Computed values

tetragonal ordered SrSi0.5Ge0.5N2 (space group I-4)
functional: DFT-LDA
remark: doubtful: it includes the strain energy of another functional's geometry
SrGeN2–SrSiN2 mixing energy (I-42d endmembers as reference): 3.951 meV atom⁻¹

Pd2P (space group Fm-3m)
functional: DFT-LDA
ΔH_f: -0.5 eV/atom

Sn4S5O (space group Cm)
functional: rVV10
harmonic mean of the directional hole effective masses: 1.189 m_e
frequency of the highest optical mode at Γ in the computed cell: 474.7 cm^-1

cubic Al3BN4 (space group P-43m), -0.5% (110) biaxial strain
functional: DD-RSH-CAM
calculated minimum vertical band gap: 5.542 eV

TaNbC (space group P31m)
functional: r²SCAN
a: 5.417 Å
lattice parameter c: 4.928 Å
density ρ: 11.37 g cm⁻³
mean nearest-neighbour distance: 2.181 Å

hexagonal SrHSI (space group P6_3mc)
functional: PET-OMat-S (machine-learned potential)
lowest optical-branch frequency at the BZ center (negative for an imaginary mode): 40.98 cm^-1

rhombohedral Sc2InYN4 (space group R3m)
functional: vdW-DF-cx
harmonic mean of the directional hole effective masses: 0.412 m_e

PbGe3Se2Te2 (space group Cm)
functional: GGA-PBEsol
a: 13.97 Å
unit-cell edge length b: 4.138 Å
lattice parameter c: 7.236 Å
density ρ: 6.751 g cm⁻³
mean nearest-neighbour distance: 2.764 Å
lattice parameter β (conventional cell): 99.70 degrees

trigonal CoCuIn3 (space group P3m1), +2% (11-20) biaxial strain
functional: GGA-PBEsol
electron-phonon coupling constant λ: 0.168
mean free path of electrons at 300 K: 14.78 nm

Rb2Sr2AsSb (space group P4mm)
functional: PET-MAD-S 1.6 (machine-learned potential)
arithmetic mean of the Voigt and Reuss shear moduli: 8.27 GPa
Hill-averaged Young's modulus: 21.44 GPa
elastic stiffness coefficient c11: 37.53 GPa
elastic stiffness coefficient c12: 2.27 GPa
elastic stiffness coefficient c13: 12.60 GPa
elastic stiffness coefficient c33: 28.21 GPa

orthorhombic ordered Al0.5In0.25Ga0.25N (space group Amm2)
functional: r2SCAN+D3(BJ)-ATM
ΔH_f: -1.0 eV/atom

trigonal MgCd3Hg2Se6 (space group P3m1)
functional: HISS+SOC
calculated minimum vertical band gap: 1.039 eV
harmonic mean of the directional hole effective masses: 0.246 m_e